When a (101) slab of Hf2Nb3AlGeSi2 (space group Pnma) is calculated with r2SCAN, the adsorption energy of whole CH4 in r2SCAN is -0.31 eV.
We ran r2SCAN on CaCo3 (space group Cmcm) and found that its density is 5.50 g/cm³, its energy above competing phases is 253 meV/atom, its cohesive energy is 3.81 eV/atom and its states at Fermi level is 0.83 per eV per atom.